| Compound | Symmetry | System | Functional | Result |
|---|---|---|---|---|
| Fe$_{3}$Ga$_{4}$ | C2/m | - | r²SCAN | bulk modulus 125 GPa |
| guanajuatite (Bi$_{2}$Se$_{3}$) | - | (100) facet | r2SCAN+rVV10 | ionization energy 5.5 eV |
| MgZn4O5 | P3m1 | - | r²SCAN | electronic permittivity by r2SCAN 3.96 |
| VCoP | Pnma | - | r²SCAN | largest atomic moment 1.23 μB; magnetisation 0.00 T; size of the spin polarisation at Fermi level 0.00 %; lead of parallel spins over the best other order -33 meV per magnetic atom |
| CaCdF$_{4}$ | P4/mmm | - | r2SCAN+rVV10 | static dielectric constant 7 |
| ordered Cd$_{0.25}$Zn$_{0.75}$Te | P-43m | - | G₀W₀@r2SCAN | lifetime of electrons 15 eV above the conduction bottom by G0W0 0.56 fs |
| Bi$_{2}$GeTe$_{4}$ | R-3m | - | r2SCAN+rVV10 with the gap of HSE06, with independent particles | film's extinction coefficient k at 193 nm 1.10; film's refractive index n at 193 nm 1.17 |
| Mg$_{6}$GaGe$_{2}$ | Immm | - | GGA-PBEsol | bulk modulus 49 GPa |
| Bi$_{3}$FeO$_{7}$ | P2$_{1}$ | - | r2SCAN+U | density 8.61 g/cm³; energy above competing phases 63 meV/atom |
| Li$_{2}$Ti$_{4}$O$_{9}$ | P-3c1 | - | r²SCAN | calculated band gap 3.4 eV |
| LiLaTe$_{2}$ | R-3m | - | HSE | calculated band gap 1.7 eV |
| Gd$_{3}$FeO$_{6}$ | Cmc2$_{1}$ | - | r²SCAN | volume 14 Å³/atom |
| La$_{4}$Ga$_{6}$O$_{15}$ | Ima2 | - | r²SCAN | density 5.94 g/cm³; energy above competing phases 12 meV/atom; cohesive energy 5.79 eV/atom |
| Ca$_{2}$YSe$_{3}$ (10-13) surface | P-3m1 | - | r²SCAN | surface energy 0.7 J/m2 |
| Li$_{4}$PbO$_{4}$ | Cmcm | - | HSE | calculated least direct gap 3.01 eV |
| MgAl2GeN4 | Pmn21 | - | r²SCAN | net magnetic moment 0.0 μB/atom |